First-principles data

Q: What does mBJ give for zinc silicate-II?
A: The mean electron mass is 0.43 electron masses.

Q: What does r2SCAN give for the hafnium zirconium oxide HfZr3O8 (space group #25) (+1.6% biaxial strain in the (100) plane)?
A: The mean electron mass is 0.90 electron masses.